Simulation summary

1. Ir(111), with a quarter layer of O in fcc hollows (2×2), I atom (bonded to 3 Ir of the surface) of reacted HfI4 (split into HfI3 (on Ir and O) and I (on Ir)), coverage 0.98 per nm²: r²SCAN ΔSCF on r²SCAN+rVV10 geometries (remark: not checked against measurements; other products may be lower) I 3d5/2 core-level shift (CLS) from I bound to Hf in gas-phase HfI4 after conversion to the vacuum scale by adding the adsorbate-free surface's work function -0.84 eV, initial-state term of ΔEB(I 3d5/2) relative to I attached to Hf in HfI4 gas, after adding the work function Φ of the adsorbate-free surface 2.10 eV, final-state effect on the I 3d5/2 core-electron binding energy shift from I bonded to Hf in gaseous HfI4, with energy scales aligned by adding the adsorbate-free surface's work function -2.94 eV
2. amorphous phase of InGaZnO4 (3 K/ps quench), O atom (bonded to 3 In and 1 Zn; 2.91 Å from the defect) at interstitial H (charge -1; as H on metal; nearest metals In at 1.9 Å, Zn at 1.9 Å, Zn at 2.5 Å, In at 3.2 Å and In at 3.3 Å): HSE06 on r²SCAN geometries (remark: such values missed their lab check; a learned potential made the glass; usually not the lowest form at this charge; includes a lasting rearrangement of the glass; the sign means little, as η is near 1) C_Q(¹⁷O) 2.54 MHz
3. amorphous Si3N4, surface groups: 4.3 NH2/nm² + 4.3 NH/nm², reaction RuCpEt(CO)2 → RuC9H10O2* (in which the surface's Si-N bond parts; RuCpEt(CO)2 = dicarbonyl(cyclopentadienyl)(ethyl)ruthenium) at a full inhibitor layer of acetic acid (bound by AcOH + NH2* → C2H3O2* + NH3; 4.3 per nm²), less one molecule per cell,, 10 Pa gas pressure, 1.16 nm² cell: transition-state theory on r²SCAN+rVV10 (remark: not checked against measurements; its edge-sharing tetrahedra may be unusually reactive; one patch of a glass that a learned potential made; the product can fall back, so it assumes a further step that takes 1 s; the slab has a lower form; with estimated vibrations) common logarithm of the net per-site reaction rate in s⁻¹ at 150 °C, competition from other reactions ignored -10.9, common logarithm of the net per-site reaction rate in s⁻¹ at 250 °C, competition from other reactions ignored -9.4, common logarithm of the net per-site reaction rate in s⁻¹ at 350 °C, competition from other reactions ignored -9.4
4. reaction Rh(acac)3* + H* → Rh(acac)2* + Hacac* on Si-terminated MnP-type RhSi(011) (axes b < a < c), Hacac: acetylacetone (enol), acac: acetylacetonate: RPBE//rev-vdW-DF2 (remark: this method puts whole depositions too far uphill) reaction energy with each species adsorbed separately -2.51 eV
5. Al3Li [Pm-3m], interstitial Li: r2SCAN (remark: not checked against measurements) migration volume 1.7 Å³, attempt frequency from Vineyard theory 18 THz, magnitude of the unstable-mode frequency at the saddle point 3.5 THz
6. cyclo[C(CH2CH3)CH2CH2CH2CH]* → cyclo[C(CH2CH3)CH2CH2CHCH]* + H* on the Al-terminated (100) surface of RuAl: RPBE//rev-vdW-DF2 transition-state energy relative to the gas-phase reactant 1.11 eV
7. As in place of one Si atom 0.6 Å below the Ni-terminated δ-Ni2Si(100) surface, axes b < a < c, As relaxes off the site: rev-vdW-DF2 (remark: this method missed its lab check on pure metals; the clean slab may be magnetic) As-on-Si defect formation energy E_f (chemical potentials: gas-phase AsH3 − 3/2 H2 for As, elemental solid for Si) -1.02 eV
8. 4H polytype of SiC (P6₃mc) with antimony substituted for 2.78% of its carbon atoms (1.3×10²¹ dopants per cm³), ordered array of neutral impurities on hexagonal (h) sites, 4 nearest-neighbor Si, pure host's r2SCAN lattice, local symmetry 3m, spin-orbit coupling neglected: LAK on r²SCAN geometries (remark: the same calculation in HSE06 missed its lab check; another form is close in energy, and other methods may prefer it) calculated ΔEg (undoped host, same electron density, jellium background) -0.034 eV, optical mass of the pristine host at the same free-electron density with compensating jellium 0.454 m0, unscreened ħω_p (undoped host, same electron count, jellium background) 2.02 eV
9. reaction SiH3Cl* → SiH2Cl* + H* on tetragonal WSi2(112): non-spin-polarized r²SCAN+rVV10//rev-vdW-DF2 (remark: the same calculation in rev-vdW-DF2 missed its lab check; these minima needn't be the lowest) intrinsic forward barrier from the minimum immediately before the transition state 0.247 eV, transition-state energy relative to the local minimum just after it on the reaction path 0.822 eV
10. gaseous AlH2(SiMe3), name: dihydrido(trimethylsilyl)aluminium: ωB97X-D3(BJ) stockholder (Hirshfeld) charge on Al 0.39 e, q_Hirshfeld of each terminal H on the central Al -0.17 e, Hirshfeld charge on the trimethylsilyl ligand -0.05 e
11. the gas-phase addition MoO2F2 + N2H4 → MoO(NH2NH)(OH)F2: transition-state theory with Eckart tunneling on ωB97M-V//ωB97X-D3(BJ) (remark: not checked against measurements; may be far slower at low pressure) log10 of the bimolecular rate constant in cm³/(molecule·s) at 100 °C (high-pressure limit) -22.7, log10 of the bimolecular rate constant in cm³/(molecule·s) at 200 °C (high-pressure limit) -21.2, log10 of the bimolecular rate constant in cm³/(molecule·s) at 300 °C (high-pressure limit) -20.1, log10 of the bimolecular rate constant in cm³/(molecule·s) at 400 °C (high-pressure limit) -19.3
12. isolated neutral V–In diatomic system, minimum-energy electronic state among those found: scalar-relativistic r²SCAN energy gap between the two lowest electronic configurations found at 0.35 Å 0.56 eV, energy gap between the two lowest electronic configurations found at 0.4 Å 0.27 eV, energy gap between the two lowest electronic configurations found at 0.45 Å 0.08 eV, energy gap between the two lowest electronic configurations found at 0.5 Å 0.32 eV, energy gap between the two lowest electronic configurations found at 0.8 Å 0.90 eV, energy gap between the two lowest electronic configurations found at 0.9 Å 0.55 eV